Simulation summary

Compound	Method	Nearest-neighbor distance from adsorbate Co to surface Co [Å]	Shortest adsorbate-to-substrate C–Co bond distance [Å]	Shortest adsorbate-to-substrate O–Co bond distance [Å]	d_max(Co-C) within the adsorbate [Å]	Length of the longest C-C bond within the adsorbed species [Å]	d(Co–O) in the adsorbate [Å]
CoO(CH2CHCH2)(ads) on Co(0001)	rev-vdW-DF2	2.29	2.13	1.92	2.19	1.48	1.86